Compound	Case	Method	Remark	0 K bond dissociation energy [eV]
gas-phase dissociation MgCl(SMe) → Mg(SMe) + Cl	-	CCSD(T)//ωB97X-D3(BJ)	not checked against measurements	4.78
the gas-phase dissociation SiCl(NH2)3 → Si(NH2)3 + Cl	-	B2GP-PLYP-D3(BJ)//ωB97X-D3(BJ)	not checked against measurements	5.05
dissociation of B₂Br₄ into BBr₂BBr and Br in the gas phase	parent molecule: diboron tetrabromide	PBE0-D3(BJ)//ωB97X-D3(BJ)	not checked against measurements	3.85
dissociation of ZnCl₂(PH₃) into ZnCl(PH₃) and Cl in the gas phase	-	B2GP-PLYP-D3(BJ)//ωB97X-D3(BJ)	not checked against measurements	4.50
dissociation of GeOBr into GeBr and O in the gas phase	-	B2GP-PLYP-D3(BJ)//ωB97X-D3(BJ)	not checked against measurements	3.93
the gas-phase dissociation Nb(NtBu)(OH)2 → Nb(OH)2 + NtBu	-	r²SCAN-D4//ωB97X-D3(BJ)	not checked against measurements	5.07
the gas-phase dissociation AlO(OH) → AlO + OH	-	B2GP-PLYP-D3(BJ)//ωB97X-D3(BJ)	not checked against measurements	4.96
gas-phase dissociation HfCl3(StBu) → HfCl2(StBu) + Cl	-	r²SCAN-D4//ωB97X-D3(BJ)	not checked against measurements	5.30